| Crystal | System | Functional | Remark | Electrostatic potential step change, top minus bottom vacuum [V] |
|---|---|---|---|---|
| 1L-WSe2 on polar 1L-Ga2Se3 (α-In2Se3 type) | 2×2 on √3×√3 cells, rotated by 30°, the polar layer strained to fit, as the polar layer's dipole switches from away from WSe2 to toward it | optB86b-vdW | not checked against measurements | 2.067 |